crystal & case & method & remark & isotropic ¹¹⁵In hyperfine coupling [MHz] & principal ¹¹⁵In hyperfine value (smallest in size) [MHz] & principal ¹¹⁵In hyperfine value (middle in size) [MHz] & principal ¹¹⁵In hyperfine value (largest in size) [MHz] \\
\hline
amorphous InGaZnO4 of low density (4.75 g/cm³) & In atom (neighbours O at 2.08, 2.15, 2.17, 2.35 and 2.46 Å; nearest metal Ga at 2.96 Å; 2.09 Å from the defect) with the most spin in its sphere at an O vacancy (charge +1; the missing O was bonded to 2 In, 1 Ga and 1 Zn; nearest metals Ga at 2.1 Å, In at 2.1 Å, Zn at 2.6 Å, In at 2.6 Å and Zn at 3.5 Å) & HSE06 on r2SCAN geometries & not checked against measurements; a learned potential made the glass; this method's Ga and In couplings were 30 to 70% too small in two measured radicals; the isotropic part lacks core polarization; this form is never the stable one in HSE06 & 2232 & 2183 & 2186 & 2327 \\